DFT results

In6Al2Sb3P3As2 (Cm) by r²SCAN → E_f -0.3 eV per atom
Ta5VMo4 (No. 123) by SevenNet-0 (machine-learned potential) → E_f -0.2 eV per atom
SnNi2Se3 (No. 164) by LDA (remark: doubtful: it includes the strain energy of another functional's geometry) → E_f -0.3 eV per atom
TiV2Cr (No. 123) by HSE06 (remark: doubtful: it includes the strain energy of another functional's geometry) → E_f 0.3 eV per atom
Rh3NiGa2 (No. 123) by PET-OMat-S (machine-learned potential) → E_f -0.4 eV per atom
Cs2NiCl5 (No. 107) by PET-OMat-S (machine-learned potential) → E_f -1.5 eV per atom
La2NTe (No. 129) by rMS-RPBEl (remark: doubtful: it includes the strain energy of another functional's geometry) → E_f -1.5 eV per atom
Ba2Zn2SeS3 (No. 6) by PBEsol → E_f -1.4 eV per atom